Computed values

compound; case; method; remark; Al 2p3/2 core ionization energy (relative to the vacuum level of the surface with no adsorbate, calibrated using one experimental peak) [eV]
clean α-Al2O3(0001) surface; "surface Al atom (bonded to 3 O, and to N of the adsorbate; 0.5 Å above the adsorbate-free surface's top heavy atom) beside the adsorbed product of the step SiH3* → SiH2* + H* (earlier: SiH3(NiPr2) dissociates at its bond to NiPr2), coverage 0.73 per nm²"; HSE06 ΔSCF on r²SCAN+rVV10 geometries; "its lab check passed, but had no case like this; its calibration, in a metal, may not carry over; the product may have lower forms"; 78.29